Q: What does r2SCANh give for CaCu2V2O8 [P2_1/c]?
A: The magnetic moment is 0.00 μ_B/atom.

Q: What does r2SCAN give for Y4Te3 [Cmmm]?
A: The magnetic moment is 0.00 μ_B/atom.